Calculated properties

- hydroxyl-covered α-Al2O3(1-102) bearing 4.1 bridging and 4.1 terminal OH per nm², C atom (in C2H5S; bonded to 3 H and C) of reacted EtSH (split into C2H5S (on Al) and H (on O)), coverage 0.82 per nm²: PBEsol ΔSCF on r2SCAN+rVV10 geometries (remark: its lab check passed, but had no case like this; other products may be lower) binding energy E_b of the carbon 1s level with respect to the vacuum level of the surface without adsorbates (calibrated to one measured line) 289.76 eV
- O vacancy near the Al2O3-on-Ge(001) interface after H addition to the defect, 0.4 Å into the amorphous Al2O3 from interface 1, the upper (001) face of Ge against Al2O3: DFT-HSE06 (remark: one site in one model; a metastable level; includes a wider rearrangement of the stack; its rebonding leaves an atom further out short of a bond; this method missed its lab check) Fermi energy relative to the Ge VBM at which charge states 0 and -1 are equally stable 0.09 eV
- gas-phase protolysis ScCp3 + CH3OH → Sc(CH3O)Cp2 + CpH: ωB97M-V//ωB97X-D3(BJ) quantum tunnelling correction factor at 100 °C from the Eckart model for the highest transition state 1, quantum tunnelling correction factor at 200 °C from the Eckart model for the highest transition state 1, quantum tunnelling correction factor at 300 °C from the Eckart model for the highest transition state 1, quantum tunnelling correction factor at 400 °C from the Eckart model for the highest transition state 1
- amorphous gallium zinc oxide with an atomic Ga:Zn ratio of 5:1, O atom (bonded to 2 Ga and 1 Zn; 2.90 Å from the defect) at interstitial H (charge +1; as a hydroxyl; nearest metals Ga at 2.4 Å, Zn at 2.5 Å, Ga at 3.0 Å, Ga at 3.1 Å and Ga at 3.2 Å): DFT-r2SCAN (remark: such values missed their lab check; a learned potential made the glass) ¹⁷O quadrupole coupling C_Q (eQV_zz/h) 5.50 MHz, η_Q 0.12
- O3 adsorbed on α-cristobalite SiO2(101) with 4.9 OCH3 per nm², coverage 0.61 per nm², intact: r2SCAN+rVV10 (remark: at best metastable, as a reacted form is lower in r2SCAN+rVV10) adsorbate net charge from Bader analysis -0.08 e, vacuum-level change caused by the adsorbate 0.02 eV
- MgZn7Se8 in F-43m, Ir on Mg's site, an ordered alloy: DFT-HSE06 (remark: spin-orbit coupling matters here, and is left out; less sure for a partly filled d or f shell; a charge may not be stable; the host's gap may be too narrow) transition level ε(2+/+) measured from the VBM 0.23 eV, transition level ε(2+/+) measured down from the CBM 2.27 eV
- ScAl2 in No. 227, free-standing 0.46 nm diameter [110] nanowire, 5 atoms per repeat, as Al3Sc2, 300 K, current along the wire: RPBE on rescaled r2SCAN geometries (remark: not checked against measurements) ballistic Landauer conductance at μ − E_F = -0.2 eV 1.12 G₀, ballistic Landauer conductance at μ − E_F = -0.1 eV 0.969 G₀, ballistic Landauer conductance at μ − E_F = +0.1 eV 1.33 G₀, ballistic Landauer conductance at μ − E_F = +0.2 eV 1.31 G₀
- second transition state in the aqueous oxidation of the Si-H bond of Si(OH)3-H by H2O2 with HCl, 3 further explicit waters, etchant at 1 mol/L, its parts already together, multistep oxidation; at this point: H-O forms, Si-H breaks, O-O breaks and 2 H transfers: B3LYP-D4/C-PCM r(Si–H_leaving) 1.553 Å, imaginary-mode frequency ν_i (magnitude) 572 1/cm
- bare TiO2(110) in the rutile structure, ordered monolayer of the amine C12H27N (R-NH2 → RNH2*, R = dodecyl), 5.23 molecules per nm², 2 per cell: BEEF-vdW on rev-vdW-DF2 geometries (remark: this kind of calculation missed its lab check; sensitive to the slab's thickness; such changes were mostly too negative; not every molecule is bonded to the surface) work function change upon coating (vacuum level shift, no band bending) -1.74 eV
- ferroelectric orthorhombic (Pca2_1) Hf0.5Zr0.5O2(001) sandwiched between RuAl(110) electrodes under short-circuit conditions, 8 cation planes thick, ordered alloy, CsCl-type RuAl strained to fit the film, abrupt single-domain model, polarization counted from cubic fluorite, with 1/2 O added and 1/2 H added for each outermost cation at its top interface, polarized away from the top interface: PBEsol on r2SCAN+rVV10 geometries (remark: not checked against measurements) shift in the top-electrode electron injection barrier, referenced to the stoichiometric interface 0.00 eV
- the reaction SiH3OC(CH3)(CHC(CH3)(O))* → acac* + SiH3* on Ni/Si-terminated NiSi(010) (axes b < a < c), acac: acetylacetonate: rev-vdW-DF2 (remark: this method missed its lab check) transition-state energy referenced to the vapour-phase reactant -2.39 eV
- TiSi2 in Cmcm, (011) surface, C49 structure, axes a < c < b, 15.5 Å slab, relaxed in the 1×1 cell, a corrugated cut whose sides interlock by 0.40 Å, with Si outermost on both sides, for the Si atom 1.03 Å below the outermost atom: DFT-r2SCAN outward displacement from the ideal bulk position 0.03 Å, magnitude of the lateral shift from the unrelaxed bulk position 0.09 Å, Bader effective charge Q -0.41 e, minimum Si-Si distance 2.436 Å